DFT results

amorphous multicomponent oxide with In, Ga and Zn cations in a mole ratio of 2:2:1, O atom (bonded to 2 In and 2 Ga at 1.89 to 2.39 Å), melt-quench model no. 2, without defects
functional: LAK on r²SCAN geometries
remark: such values missed their lab check; a learned potential made the glass
electric quadrupole coupling constant C_Q of the O-17 nucleus: 2.67 MHz